DFT results

* BN (space group No. 216), point defect Nb_B: DFT (r2SCAN) Bader charge on Nb for defect charge state q = +2 2.41 e, Bader charge on Nb for defect charge state q = +1 2.07 e, Bader charge on Nb for defect charge state q = 0 1.68 e